Simulation summary

* [Hf(HPO<sub>4</sub>)(OH)(H<sub>2</sub>O)<sub>4</sub>]⁺ cation in water, pentagonal bipyramidal, singlet, ligand bound by 2 phosphoryl O, protonated at phosphoryl O; ligand, in any protonation state: phosphate: B3LYP-D4/C-PCM with no outer waters Hf–phosphoryl O bond length 2.154 Å, hafnium–hydroxide bond length 1.926 Å, shortest Hf–O(water) distance 2.243 Å, longest Hf–O(H2O) bond 2.288 Å
* the gas-phase dissociative ionization e⁻ + SiCl3(NEt2) → SiCl2(NEt2) + Cl⁺ + 2 e⁻: CCSD(T)//ωB97X-D3(BJ) (remark: not checked against measurements) 0 K thermochemical threshold energy 17.65 eV
* diamond (carbon), substitutional Ag, charge +1, spin 1, about C3v symmetry, nucleus: C with 4 C at 1.52 to 1.55 Å, 2.27 Å from the atom with the most spin, mean of 6 alike: HSE06 hybrid DFT smallest-magnitude principal component of the carbon-13 HFC tensor 14.3 MHz, A(¹³C) principal value (second largest in magnitude) 14.3 MHz, principal ¹³C hyperfine coupling constant of largest magnitude 21.5 MHz, core contribution to A<sub>iso</sub>(¹³C) -2.11 MHz
* the gas-phase reaction Hf(CH3O)(MeCp)2(CH3) + HOSiH2OSiH2OH → Hf(OSiH2OSiH2OH)(CH3O)(MeCp)(CH3) + MeCpH, path: direct proton transfer from the second OH; second reactant: a molecular model of a pair of neighbouring silanols; surface modeled: silica; MeCpH: 1-methylcyclopentadiene: ωB97X-D3(BJ) ΔS<sub>TS</sub> (298 K, 1 bar, singlet, step 2 of 2, vs. separated reactants) -204.7 J/(mol K), ZPE correction to the TS enthalpy relative to the isolated reactants (singlet surface, step 2 of 2) -6.5 kJ/mol
* lone Cu adatom on the Zn-alloyed W(110) surface, with Zn in 25% of top-layer sites: transition-state theory on RPBE (remark: not checked against measurements; the added element's arrangement is assumed; the prefactor is assumed, and may be tenfold off) single-path rate of place exchange between adatom and surface atom at 25 °C 59 s⁻¹, single-path rate of place exchange between adatom and surface atom at 100 °C 12000 s⁻¹, single-path rate of place exchange between adatom and surface atom at 250 °C 5.7e+06 s⁻¹, single-path rate of place exchange between adatom and surface atom at 400 °C 1.8e+08 s⁻¹
* 4H-SiC (P63mc), Mg on Si's site next to Sc on Si's site, 4H polytype, charge +1, spin 2, on the hexagonal site of Si and the quasi-cubic site of Si, about Cs symmetry, nucleus: C with 3 Si at 1.85 to 1.86 Å and 1 Mg at 2.15 Å, 6.63 Å from the atom with the most spin: HSE06 hybrid DFT (remark: the ground state is unsure) ¹³C isotropic hyperfine parameter a<sub>iso</sub> 10.9 MHz, anisotropic ¹³C HFC A<sub>aniso</sub> (A∥ = A<sub>iso</sub> + 2A_aniso) 9.75 MHz, net spin within the atom's Voronoi cell 0.427 electrons, l = 0 projected spin population in the atom's PAW sphere 0.014 electrons, spin-up minus spin-down p occupation in the atom's PAW sphere 0.233 electrons
* WN (tungsten mononitride) (Pm-3m, #221), Re-for-W substitution: RPBE on r²SCAN geometries (remark: not checked against measurements) solution energy of Re relative to bulk Re and bulk W 0.72 eV
* HfO<sub>2</sub> (hafnia) (Pca2<sub>1</sub>, #29), complex of a vacant O site and a Sc-for-Hf substitution, charge +2, spin 1/2, on the O site with 3 Hf at a mean 2.10 Å, about C1 symmetry, nucleus: Sc with 6 O at 2.05 to 2.26 Å, part of the defect, 2.26 Å from the atom with the most spin: HSE06 hybrid DFT (remark: the electron may be partly the host's own) net spin within the atom's Voronoi cell -0.008 electrons, l = 0 projected spin population in the atom's PAW sphere -0.001 electrons, spin-up minus spin-down p occupation in the atom's PAW sphere -0.001 electrons, integrated d spin density inside the atomic PAW sphere -0.008 electrons
* Si(100)-(2×1), with one H on each dimer atom, gain peak (mostly the rock of CH3 bonded to O) in the infrared difference spectrum (after less before, reacting groups only, field normal to the surface, 20 cm-1 line width) of the step Si-H* + Hf(OMe)4 → Si-Hf(OMe)3* + MeOH, 1.2 nm² cell: r²SCAN+rVV10 (remark: not checked against measurements; the product may have lower forms) increase in infrared intensity per cell (equivalent single line of the same height) 8.6 km/mol
* AlP (aluminium phosphide) (F-43m, #216), interstitial copper at an intrinsic stacking fault on the (111) plane, +1 charge state, referenced to its preferred bulk site on the energetically favored side of the polar fault: r²SCAN (VASP) (remark: not checked against measurements; uncertain by about 0.005 eV from the potential step across the fault) site energy at 11.4 Å from the fault center toward the anion face, next to 4 Al and 6 P 0.714 eV
* ScF<sub>3</sub>(100) surface at its five-coordinated site, reaction Sc(C2H5)2* + F* + C2H6(g) → Sc(C2H5)3* + HF(g) at a top Sc atom (originally bonded to 5 F), surface unit cell of 1.62 nm²: rev-vdW-DF2//r²SCAN+rVV10 (remark: not checked against measurements; includes a rearrangement of the surface) reaction energy of the ligand's uptake 3.18 eV
* Cl interstitial near the amorphous Al<sub>2</sub>O<sub>3</sub>/amorphous InGa<sub>3</sub>Zn<sub>2</sub>O<sub>8</sub> interface, 1.3 Å into the amorphous InGa3Zn2O8 from interface 2, bonded to 1 Ga + 1 In + 1 Zn at charge +1, bonded to 1 Ga + 1 Zn at charge -1, Fermi level at the VBM of amorphous InGa3Zn2O8, against Cl2 molecules: r2SCAN meta-GGA (remark: one site in one model; includes a wider rearrangement of the stack; the defect moves or rebonds away from this site; not converged with the cell's size; not checked against measurements) ΔE<sub>f</sub>, charge state +1 0.02 eV
* Mg on the Si site at the coincidence interface between tetragonal WSi<sub>2</sub>(110) and Ti-terminated TiN(111), A = 0.71 nm² per solute, coincidence lattice of 4:9 surface meshes, azimuthal rotation 0.2°, TiN strained by 1.2% and 0.4%: RPBE (remark: the same calculation in r2SCAN missed its lab check; an idealized interface, with no sites tried inside the TiN; the conductor would break within itself first) Rice-Wang change in cleavage work per impurity atom (negative when embrittling), impurity left on the TiN side of the cleaved interface -0.26 eV
* bare Rh(111), C atom (in a molecule with no bond to the surface; bonded to H, N and 2 C; one of 2 alike) of intact adsorbed SiH3(NiPr2), coverage 1.01 per nm²: RPBE ΔSCF on r²SCAN+rVV10 geometries (remark: not checked against measurements; at best metastable, as a reacted form is lower) core-level C 1s binding-energy shift (relative to C bonded to H, N and 2 C in gaseous SiH3(NiPr2), after adding the adsorbate-free surface's work function) -1.27 eV
* Ti-alloyed polar Pca2₁ HfO<sub>2</sub> with Ti on 12.5% of cation sites, (111)-oriented film at -2% epitaxial strain, biaxial, one Hf<sub>28</sub>Ti<sub>4</sub>O<sub>64</sub> special quasirandom structure, uniform switching through the t-phase: r²SCAN+rVV10 (remark: this method missed its lab check; the tetragonal structure is distorted; real films switch at far lower fields) intrinsic coercive field from max. dE/dP along the path, forward switching 11.8 MV/cm, intrinsic switching field from the maximum slope of the energy path, backward 12.8 MV/cm
* Si–N bond cleavage in SiF<sub>3</sub>-N(SiH<sub>3</sub>)<sub>2</sub> (silicon nitride cluster model) via acid hydrolysis with aqueous H<sub>3</sub>O⁺, 4 extra explicit H2O, [etchant] = 1 M, associative pathway: r²SCAN-D4/SMD//B3LYP-D4 (remark: this method missed its lab check; probably too high, as the hydronium must stay beside the bond) free energy of the pre-reaction complex with respect to the isolated reactants at 25 °C 30.0 kJ/mol, G(TS1) − G(separated reactants) for Si–O formation at 25 °C 45.2 kJ/mol, Gibbs free energy of the first intermediate (adduct) relative to the separated reactants at 25 °C 32.6 kJ/mol, Gibbs free energy change from the isolated reactants to the second transition state (involving 2 H transfers) at 25 °C 41.3 kJ/mol, G<sub>rel</sub> of intermediate 2 (adduct, 25 °C, reference: reactants at infinite separation) 21.8 kJ/mol, Gibbs free energy of TS3 (Si-N bond cleavage) relative to the separated reactants at 25 °C 25.5 kJ/mol
* near-interface V_O at Si(001)/SiO<sub>2</sub>, interface model 3, z = 0.4 Å into a-SiO<sub>2</sub> (z = 0 at interface 1), bonding neighbors: 2 Si: TASK (remark: one site in one model; shallow levels aren't counted) q for all E<sub>F</sub> within the Si band gap 0.00 e
* non-polar orthorhombic HfO<sub>2</sub> (space group Pbcn) co-doped with 3.12 cat.% La and 3.12 cat.% V, σ = 0, single SQS configuration, Hf<sub>30</sub>LaVO<sub>64</sub>: r²SCAN+rVV10 effective CN of O 2.8, mean bond length around O 2.068 Å
* HfO<sub>2</sub>/SiO<sub>2</sub>/strained-Si<sub>0.75</sub>Ge<sub>0.25</sub>(001) stack (Si in-plane lattice parameter), O atom (bonded to 2 Si at 1.61 to 1.63 Å with an angle of 143°; 4.8 Å from the defect's centre; 1.1 Å into the amorphous SiO2 from the Si0.75Ge0.25/SiO2 interface at the channel's upper face) at a Si vacancy with added 3 H (charge 0; spin moment 1 μB; 2.9 Å into the Si0.75Ge0.25 from the Si0.75Ge0.25/SiO2 interface at the channel's upper face) in a stack: PBEsol ΔSCF on HSE06 geometries (remark: atoms' shifts narrowly missed their lab check; one small model of the interface; the alloy is an ordered stand-in; the mean of any spin-split line) O 1s core-level shift relative to the same atom in the defect-free structure 0.01 eV
* bixbyite indium(III) oxide (Ia-3, #206), interstitial N, charge +2, spin 1/2, about C1 symmetry, nucleus: In with 6 O at 2.09 to 2.27 Å, 2.6 Å from the atom with the most spin: HSE06 hybrid DFT ¹¹⁵In nuclear quadrupole coupling constant 287 MHz, asymmetry parameter η 0.33, net spin within the atom's Voronoi cell 0.004 electrons, l = 0 projected spin population in the atom's PAW sphere 0.003 electrons, spin-up minus spin-down p occupation in the atom's PAW sphere 0.002 electrons
* corundum (aluminum oxide), complex of a Zn-for-Al substitution and a Si-for-Al substitution, charge -1, spin 1/2, about C1 symmetry, nucleus: Si with 3 O at 1.68 to 1.74 Å, part of the defect and with the most spin: DD-PBE0 on HSE06 geometries (remark: this charge is never the stable one; the isotropic part lacks core polarization) isotropic ²⁹Si hyperfine parameter A<sub>iso</sub> -2546 MHz, anisotropic HF interaction constant b for ²⁹Si (defined by A∥ = a + 2b) -48.9 MHz
* rutile titania, complex of a F-for-O substitution and an Al-for-Ti substitution, charge -1, spin 1/2, about C1 symmetry, nucleus: Ti with 6 O at 1.98 to 2.04 Å, with the most spin: DD-PBE0 on HSE06 geometries (remark: hardly checked against measurements for such a metal; much of the isotropic part may be the PAW potential's error; the orbital term is left out, and may be large) isotropic HFCC of titanium-47 21.9 MHz
* RuTi (Pm-3m, #221), Re-for-Ti substitution: PBEsol on r²SCAN geometries (remark: not checked against measurements; may not be converged with the cell's size) solution energy of Re relative to bulk Re and bulk Ti 2.39 eV
* SiI<sub>3</sub>OCH(CH<sub>3</sub>)<sub>2</sub>* → SiI<sub>2</sub>OCH(CH<sub>3</sub>)<sub>2</sub>* + I* on the Si/Ti-terminated C54-TiSi<sub>2</sub>(131) surface (lattice parameters a < b < c): RPBE//rev-vdW-DF2 (remark: an adsorbate has partly split; it probably has a faster way to split) barrier height from the adsorbed reactant to the transition state 0.01 eV